Sc4AlInN6 (C2) by r²SCAN+D3(BJ) (remark: doubtful: it includes the strain energy of another functional's geometry) -> alloy formation enthalpy from the C2/m parent compounds Sc2InN3 and Sc2AlN3 19.52 meV/atom